* monoclinic zirconium(IV) oxide, Znᵢ center, with the pure elements as reservoirs: HSE06 hybrid DFT (remark: a lower state may be missing; not checked against measurements) energy of defect formation with the Fermi level at the gap centre 1.36 eV, thermodynamically stable charge state at EF = E_VBM + Eg/2 2 e, formation energy (charge +2, Fermi level at VBM) -3.91 eV, formation energy (charge 0, Fermi level at VBM) 4.56 eV
* gas-phase dissociative ionization e⁻ + Ni(EtCp) → Ni⁺ + EtCp + 2 e⁻: B2GP-PLYP-D3(BJ)//ωB97X-D3(BJ) (remark: not checked against measurements) reaction threshold energy from thermochemistry at 0 K 10.43 eV
* reactant complex for C₆H₅NH₂ + cyclo[OSiH₂OSiH₂OSiH₂OSiH₂] → C₆H₅NHSiH₂OSiH₂OSiH₂OSiH₂OH in the gas phase, singlet; second reactant: a molecular model of a siloxane ring of four Si; surface modeled: silica: PW6B95-D3(BJ)//ωB97X-D3(BJ) (remark: not checked against measurements) relative enthalpy ΔH at 298 K (isolated reactants taken as zero) -32.9 kJ mol⁻¹
* wurtzite AlN alloyed with Mg and Si at 8.33% and 8.33% of the cation sites, respectively, (0001) film at +1% biaxial strain, one quasi-random Al40Mg4Si4N48 cell, single domain: DFT-LDA (remark: the same calculation in r2SCAN+rVV10 missed its lab check) out-of-plane d33,f of a substrate-clamped film 5.78 pm/V